First-principles data

[r2SCAN+rVV10] cubic Au (Pm-3n): mass density = 18.33 g cm⁻³, E_hull (compound itself excluded from the hull) = 137 meV per atom, cohesive energy E_c = 3.68 eV per atom, density of states at the Fermi level = 0.27 per eV per atom [experiment: Au (Fm-3m): density 19.302 g/cm³ (calculated from unit cell, X-ray), cohesive energy 88 kcal/mol (sublimation enthalpy)]
[r2SCAN+rVV10] hexagonal MoB4 (P6_3/mmc): mass density = 5.63 g cm⁻³, cohesive energy E_c = 6.51 eV per atom, density of states at the Fermi level = 0.115 per eV per atom [experiment: density 6.176 g/cm³]
[r2SCAN] MgTi3C2N2 (P4/mmm): mass density = 4.62 g cm⁻³, cohesive energy E_c = 6.23 eV per atom, density of states at the Fermi level = 0.13 per eV per atom
[r2SCANh] monoclinic Zn7PtTa16O48 (C2/m): mass density = 8.66 g cm⁻³, E_hull (compound itself excluded from the hull) = 30 meV per atom